[DFT (r2SCAN)] monoclinic Sr2InRuO6 (space group P2_1/c, #14): ρ = 6.21 g/cm³, E_compound − E_competing phases = -19 meV/atom, E_coh = 5.15 eV per atom
[r²SCAN+rVV10] tetragonal ordered CuGa0.5Al0.5Te2 (space group I-4, #82): ρ = 5.64 g/cm³, E_compound − E_competing phases = 1 meV/atom, E_coh = 3.47 eV per atom
[DFT (PBEsol)] tetragonal ScHf4TaGe4 (space group P4/m, #83): ρ = 11.32 g/cm³, E_compound − E_competing phases = 32 meV/atom, density of states at the Fermi level = 0.90 per eV per atom
[DFT (r2SCAN)] monoclinic LiIrCu (space group C2/m, #12): ρ = 11.55 g/cm³, E_compound − E_competing phases = 42 meV/atom, E_coh = 4.34 eV per atom, density of states at the Fermi level = 0.50 per eV per atom
[DFT (r2SCAN)] tetragonal Fe3Ni4Ga (space group I4/mmm, #139): ρ = 8.57 g/cm³, E_compound − E_competing phases = 38 meV/atom, E_coh = 4.58 eV per atom, density of states at the Fermi level = 0.49 per eV per atom
[r²SCAN+rVV10] Ce3SbAs2 (space group Immm): ρ = 6.46 g/cm³, E_compound − E_competing phases = 27 meV/atom, E_coh = 5.23 eV per atom, density of states at the Fermi level = 0.75 per eV per atom
[r²SCAN+U] tetragonal CrTiNbO6 (space group P4_2nm, #102): ρ = 4.97 g/cm³, E_compound − E_competing phases = 7 meV/atom
[r²SCAN+rVV10] monoclinic CuTa3O8 (space group C2/m, #12): ρ = 5.97 g/cm³, E_compound − E_competing phases = 227 meV/atom, E_coh = 6.87 eV per atom